DFT results

Crystal; Theory; Bulk modulus K [GPa]; observed
dimorphite (tetraarsenic trisulfide); r2SCAN+D4; 11; bulk modulus = 17 GPa (β, 298 K, isothermal)